Calculated properties

Q: What does r2SCAN+rVV10 give for Fe_V in rhombohedral HfTi₃VN₅ [R3m] (1/4 substitution) (remark: doubtful: the cells may be in different spin or electronic states, so their differences needn't come from the stated change)?
A: The mean density of states in a window of roughly ±0.4 eV centred on EF is 0.419 states/eV per atom and the net spin magnetic moment per cell is 8.078 μ_B.

Q: What does DFT-PBEsol give for the monoclinic Ag₅Al₆(001) surface [C2/m] (thickness t = 13.3 Å)?
A: The electron work function is 4.42 eV.